compound	space group	case	theory	remark	result
Ir(111) (clean surface)	-	N atom (bonded to O, and to 3 Ir of the surface) of intact adsorbed NO, coverage 0.98 per nm²	r²SCAN on r²SCAN+rVV10 geometries	-	ground-state QTAIM charge of N -0.10 e; Bader atomic charge q(N) in the core-hole final state, hole charge counted -0.46 e; increase in the adsorbate's Bader electron population with the core hole (an overestimate of the charge transfer) 1.08
gaseous ZnEt(NEtMe)	-	name: ethyl(ethylmethylamido)zinc	ωB97X-D3(BJ)	-	zero-point energy EZP 4.768 eV
wurtzite GaN with Zn on 4.17% of the cation sites and Sn on 4.17% of the cation sites	-	stress-free, one quasi-random Ga44Zn2Sn2N48 cell	r²SCAN+rVV10	not checked against measurements	static relative permittivity εr normal to c at constant strain 9.81; ε∥(0) for E ∥ c at fixed strain 10.87
β-Si3N4(0001) with 6.0 OH/nm² and 6.0 NH/nm²	-	reaction O-[C3H9Si]* + Ru(EtCp)2 → O-Ru(EtCp)* + [C3H9Si]EtCp (Ru(EtCp)2 = bis(ethylcyclopentadienyl)ruthenium) at a full inhibitor layer of (dimethylamino)trimethylsilane (bound by SiMe3(NMe2) + H* → SiC3H9* + C2H7N; 2.0 per nm²), less one molecule per cell,, 1.50 nm² cell, gas at 10 Pa	transition-state theory on HSE06-D3(BJ)//r²SCAN+rVV10	not checked against measurements; from a constrained structure, not a true saddle; the slab has a lower form; with estimated vibrations	log10(k/s⁻¹) from the adsorbed state at 250 °C -44.3
Rh(CO)3 on O/Rh(111) at an O precoverage of 4.0 atoms/nm²	-	1.01 nm² cell	rev-vdW-DF2	the layer rearranges into a higher form than its reference, and a lower one may exist; the search may have missed a lower arrangement of the layer	Bader net charge Q_ads -0.39 e; work function change upon adsorption, ΔΦ 0.12 eV; highest adsorbate normal-mode frequency (harmonic approximation) 1840 cm-1
acetylacetone (enol) adsorbed on Si0.5Ge0.5(100), with OH on each dimer's Si and H on its Ge, on alternate sides of the row	-	coverage 0.82 per nm², reacted: 1 of its O on 1 Si, 1 of its C on 1 Ge, inserted into a surface bond, and in the surface 1 Ge-Si bond opened	RPBE-D3//r²SCAN+rVV10	not checked against measurements; one random arrangement of the alloy; other products may be lower	adsorption energy with surface reaction, referenced to the gas-phase molecule (exothermic negative) -0.58 eV
amorphous In-Ga-Zn oxide (In:Ga:Zn = 1:1:2)	-	Zn atom (bonded to 4 O; 2.46 Å from the defect) at an O vacancy holding one H (charge +1; as H on metal; the missing O was bonded to 2 In and 2 Zn; nearest metals Zn at 1.8 Å, In at 2.1 Å, In at 2.3 Å, Zn at 2.5 Å and In at 3.1 Å)	HSE06 on r²SCAN geometries	such values missed their lab check; a learned potential made the glass	⁶⁷Zn quadrupole coupling constant (C_Q) 28.3 MHz
indium phosphide	-	substitutional Ti impurity at the In site (Ti_In)	HSE06	this method missed its lab check	highest stable defect charge state 1 e; lower limit of the stable charge states 0.00 e
amorphous indium-zinc oxide (1:3 In:Zn)	-	O atom (neighbours Zn at 1.93 Å (which has 4 O), Zn at 1.98 Å (4 O), Zn at 2.00 Å (5 O), Zn at 2.18 Å (5 O)), defect-free, quenched sample 2, 1 eV broadening, energy scale calibrated to ZnO's measured peak	LAK with a full core hole on r²SCAN geometries	not checked against measurements; a learned potential made the glass	O K-edge XANES peak height (absolute cross section, peak 1 of 2) 0.88 Mb; O K-edge absorption cross section at the 2nd of 2 peaks 0.93 Mb
Al2Pd	Fm-3m	-	HSE06	not checked against measurements	ρ₀λ figure of merit in the constant-mean-free-path approximation 7.80 ×10⁻¹⁶ Ω m²
amorphous gallium-zinc oxide (5:1 Ga:Zn)	-	Ga atom (with a share of the trapped electrons; neighbours O at 1.92, 1.97 and 1.98 Å; nearest metal Ga at 2.54 Å; 2.86 Å from the defect) at interstitial H (charge -1; as a hydroxyl; nearest metals Zn at 2.4 Å, Ga at 2.4 Å, Ga at 2.9 Å, Ga at 3.1 Å and Ga at 3.6 Å)	r2SCAN	such values missed their lab check; a learned potential made the glass; metals trap two of the electrons, and in HSE06 such forms are almost never as stable as charge +1; includes a lasting rearrangement of the glass	C_Q(⁷¹Ga) -26.8 MHz; η (EFG) 0.71
gas-phase dissociative ionization e⁻ + OiPr → iPr⁺ + O + 2 e⁻	-	parent molecule: isopropoxyl radical	ωB97M-V//ωB97X-D3(BJ)	not checked against measurements	0 K thermochemical limit for the reaction 11.21 eV
a-InGaZnO (In:Ga:Zn = 1:3:6)	-	Ga atom (bonded to 5 O at 1.87 to 2.06 Å), defect-free, quenched sample 4	HSE06 on r²SCAN geometries	such values missed their lab check; a learned potential made the glass	C_Q(⁷¹Ga) 15.9 MHz
bare RuAl(110)	-	Cl atom (in Cl2Sn; bonded to Sn) of reacted SnCl4 (split into Cl2Sn (on Ru) and 2 × Cl (on Al and Ru)), coverage 1.00 per nm²	r²SCAN ΔSCF on r²SCAN+rVV10 geometries	its lab check passed, but had no case like this; other products may be lower; a charge-transfer final state, so the main line may lie higher	Cl 2p3/2 binding energy (referenced to the Fermi level, calibrated to one measured line) 197.99 eV
In2Mg5	Ibam	r2SCAN structure, axes c < a < b	r2SCAN	-	average Fermi velocity 8.91 ×10⁵ m/s
one carbon atom introduced into the amorphous Ta2N structure	-	mean over cells, no tunneling	r²SCAN + harmonic transition-state theory	not checked against measurements; an unconverged hop may be higher; for H in metallic glasses such barriers are mostly above the measured ones; a learned potential made the glass; may be off by several orders of magnitude	log₁₀(D/m² s⁻¹) at 25 °C -50.6; log₁₀(D/m² s⁻¹) at 100 °C -41.8; log₁₀(D/m² s⁻¹) at 400 °C -26.1
electron-attachment-induced fragmentation of vapor-phase GeH(NH2)3 into Ge(NH2)3⁻ and neutral H	-	-	CCSD(T)//ωB97X-D3(BJ)	not checked against measurements	0 K thermochemical limit for the reaction 1.95 eV
reaction cyclo[CCHCHCHCHCHCHCH]* → CHCHCHCHCCHCHCH* on Al-terminated θ-CuAl2(001)	-	-	r²SCAN+rVV10//rev-vdW-DF2	the same calculation in rev-vdW-DF2 missed its lab check; the surface itself rearranges	transition-state energy relative to the adsorbed reactant 1.24 eV
amorphous InGaZnO4 of low density (5.53 g/cm³)	-	Ga atom (neighbours O at 1.82, 1.83 and 1.87 Å; H at 1.64 Å; nearest metal Ga at 3.11 Å; 1.64 Å from the defect) at an O vacancy holding two H (charge 0; as two H on metals; the missing O was bonded to 3 In and 1 Ga; nearest metals Ga at 1.9 Å, In at 2.3 Å, In at 2.4 Å, In at 2.8 Å and In at 3.6 Å)	LAK on r²SCAN geometries	such values missed their lab check; a learned potential made the glass; includes a lasting rearrangement of the glass	C_Q(⁷¹Ga) -13.3 MHz; η (EFG) 0.16
reaction ZrI4* + SiCl3* → ZrI3* + SiCl3I* on Si-terminated ZrSi2(021) (axes c < a < b)	-	-	harmonic transition-state theory on RPBE//rev-vdW-DF2	close to its periodic image, so may depend on the cell's size	200 °C forward rate constant per site at unit coverages, log10(k/s⁻¹) -3.7; 300 °C forward rate constant per site at unit coverages, log10(k/s⁻¹) -1.2; 400 °C forward rate constant per site at unit coverages, log10(k/s⁻¹) 0.7
Sc-doped rocksalt AlN with 16.7% of the cation sites substituted	-	stress-free, one quasi-random Al40Sc8N48 cell	r²SCAN+rVV10	this method missed its lab check	energy relative to the wurtzite phase 206.4 meV per formula unit
the gas-phase dissociation Ta(SiMe3)Cl4 → Ta(SiMe3)Cl3 + Cl	-	-	B2GP-PLYP-D3(BJ)//ωB97X-D3(BJ)	not checked against measurements	D_0 4.01 eV
FeAl6	Cmcm	r2SCAN structure, axes b < a < c	r²SCAN + Boltzmann transport with a constant mean free path	this method missed its lab check; a component's sign depends on the scattering that is assumed; the bands' parts of the mean Hall coefficient nearly cancel, so unequal scattering could change even its sign; so anisotropic that a polycrystal's value can lie far from the mean	ordinary low-field Hall coefficient RH for B ∥ a at 295 K (negative for electrons) -0.634 ×10⁻¹⁰ m³/C; ordinary RH (B ∥ b, B → 0, 295 K) -6.19 ×10⁻¹⁰ m³/C; normal Hall coefficient at 295 K in a weak magnetic field parallel to c (negative for n-type conduction) 11.7 ×10⁻¹⁰ m³/C; ordinary Hall coefficient R0 in the weak-field limit at 295 K, averaged over directions (negative for electron-like carriers) 1.61 ×10⁻¹⁰ m³/C
tungsten	Pm-3n	diffusion of interstitial Cu	optB86b-vdW on r²SCAN geometries	the same calculation in r2SCAN missed its lab check	highest transition-state energy, with the substitutional dopant as the zero of energy 5.17 eV